ωB97M-V/SMD//B3LYP-D4 predicts that NH3-assisted hydrolysis of the Si–O bond in Si(OH)3-OH in water (3 further explicit waters, etchant at 1 mol/L, associative path) (remark: this method missed its lab check) has an electronic energy of the third intermediate relative to the separated reactants (adduct) of -16.3 kJ/mol, an electronic energy of the fourth transition state relative to the separated reactants (Si-O breaks) of -2.7 kJ/mol and an electronic energy of the product complex relative to the separated reactants of -47.0 kJ/mol. ωB97M-V/SMD//B3LYP-D4 gives the aqueous cleavage of the Si-O bond of the silicon oxynitride cluster model Si(NH2)3-OSiH3 by F⁻ with NH4⁺ (3 further explicit waters, etchant at 1 mol/L, its parts already together, associative path) (remark: this method missed its lab check) an electronic energy of the third intermediate relative to the separated reactants (adduct) of -109.2 kJ/mol, an electronic energy of the fourth transition state relative to the separated reactants (Si-O breaks) of -38.0 kJ/mol and an electronic energy of the product complex relative to the separated reactants of -76.8 kJ/mol. ωB97M-V/SMD//B3LYP-D4 predicts that the aqueous cleavage of the Si-O bond of SiF3-OZr(OH)3 (a cluster model of a silicate of Zr) by water (3 further explicit waters, in pure water, associative path) (remark: this method missed its lab check; includes the metal's uptake of water; the metal may hold too few waters; forms with a further bridge, which can be much lower, were left out) has an electronic energy of the third intermediate relative to the separated reactants (adduct) of -98.8 kJ/mol, an electronic energy of the fourth transition state relative to the separated reactants (H transfer) of -87.6 kJ/mol, an electronic energy of the fourth intermediate relative to the separated reactants (adduct) of -89.0 kJ/mol, an electronic energy of the fifth transition state relative to the separated reactants (Si-O breaks) of -72.1 kJ/mol and an electronic energy of the product complex relative to the separated reactants of -114.0 kJ/mol. ωB97M-V/SMD//B3LYP-D4 gives Si–O bond cleavage in SiF3-OGa(OH)2(H2O) (gallium silicate cluster model) by HF with H3O⁺ in aqueous solution (3 further explicit waters, etchant at 1 mol/L, its parts already together, associative path) (remark: this method missed its lab check; includes the metal's uptake of water; the metal may hold too few waters; forms with a further bridge, which can be much lower, were left out) an electronic energy of the third intermediate relative to the separated reactants (adduct) of -166.0 kJ/mol, an electronic energy of the fourth transition state relative to the separated reactants (Si-O breaks) of -127.0 kJ/mol and an electronic energy of the product complex relative to the separated reactants of -142.6 kJ/mol.